DFT results

At the ωB97M-V//r2SCAN+rVV10 level, the reaction Hf* + 2 BBr3(g) → [2 B in Hf's place, with 2 Br adsorbed]* + HfBr4(g) at a top Hf atom (originally bonded to 5 O) on bare amorphous HfO₂ surface (1.19 nm² slab cell) (remark: not checked against measurements; one patch of a glass that a learned potential made; the new atom lies far from the old one's site) shows a reaction energy for the conversion step of -4.93 eV.
At the r2SCAN meta-GGA level, an O atom (bonded to 3 In and 1 Zn at 2.05 to 2.21 Å) in amorphous InGaZnO4 (defect-free, quenched sample 5) (remark: such values missed their lab check; a learned potential made the glass) shows a ¹⁷O C_Q of 1.90 MHz and an asymmetry parameter η of the electric field gradient tensor of 0.76.